LaScNi2Ga2 (P-3m1)
functional: LDA
cell volume per atom: 17.3 A^3/atom